Calculated properties

Task: estimate the optB88-vdW//r²SCAN+rVV10 result for the reaction N-H* + RuO4 → N-RuO3(OH)* on (111) face of TiN with a complete NH adlayer in the bulk-continuation nitrogen sites (0.93 nm² surface unit cell) (remark: r2SCAN+rVV10 missed its lab check on barriers; a structure isn't fully relaxed; includes a rearrangement of the surface).
Answer: activation barrier from the adsorbed state 0.76 eV

Task: estimate the PBE0-D3(BJ)//ωB97X-D3(BJ) result for the gas-phase dissociative electron attachment e⁻ + MoOClI → MoOCl⁻ + I (remark: not checked against measurements; a ground state's spin is unsure).
Answer: thermochemical reaction threshold ΔE(0 K) 1.81 eV

Q: What does r²SCAN+rVV10 + harmonic transition-state theory on rescaled rev-vdW-DF2 geometries and vibrations give for outward diffusion of N at the Ir(111) surface (the most weakly bound atom of an adsorbed layer of 10.3 N atoms/nm² (6 per cell), with the others left on the surface, from its most stable site up to 2.15 Å deep to that on the surface) (remark: not checked against measurements)?
A: The log10 k (k in s⁻¹) at 200 °C is -8.5, the log10 k (k in s⁻¹) at 300 °C is -4.7 and the log10 k (k in s⁻¹) at 400 °C is -2.0.

Q: What does LAK + defect scattering theory give for zinc at the scandium position (ZnSc) in Al3Sc in #221 (remark: not checked against measurements)?
A: The residual resistivity per atomic percent in the dilute limit is 18.2 μΩ cm per at.%.